Computed values

[DFT-r2SCAN] CdSnSeTe in R3m (remark: doubtful: it includes the strain energy of another functional's geometry): formation energy per atom = -0.3 eV atom⁻¹